Au6Zn [P4/mmm]
functional: r2SCAN
D(E_F) with spin-orbit interaction: 0.27 per eV per atom

CuMnHfSe4 [Imma]
functional: r2SCAN
D(E_F) with spin-orbit interaction: 0.30 per eV per atom

Pd4BiAs2 [P42/mnm]
functional: r2SCAN
D(E_F) with spin-orbit interaction: 0.36 per eV per atom

GdAuZn2 [Cmcm]
functional: r2SCAN
D(E_F) with spin-orbit interaction: 0.57 per eV per atom

IrCuIn2 [Amm2]
functional: r2SCAN
D(E_F) with spin-orbit interaction: 0.43 per eV per atom

Fe4SnSb12 [Im-3]
functional: r2SCAN
D(E_F) with spin-orbit interaction: 0.28 per eV per atom

LiAcAgGe2 [I-4m2]
functional: r2SCAN
D(E_F) with spin-orbit interaction: 0.26 per eV per atom

Ca3Zn8Sn3 [Immm]
functional: r2SCAN
D(E_F) with spin-orbit interaction: 0.35 per eV per atom

LaAg2Au4 [I4/mmm]
functional: r2SCAN
D(E_F) with spin-orbit interaction: 0.52 per eV per atom

Ra2SrPaO6 [C2/m]
functional: r2SCAN
D(E_F) with spin-orbit interaction: 0.53 per eV per atom

Li4MgPt2Al [P-4m2]
functional: r2SCAN
D(E_F) with spin-orbit interaction: 0.29 per eV per atom
E_coh with spin-orbit coupling: 3.36 eV/atom

Pt9ZnAl2 [P4/mmm]
functional: r2SCAN
D(E_F) with spin-orbit interaction: 0.76 per eV per atom
E_coh with spin-orbit coupling: 5.15 eV/atom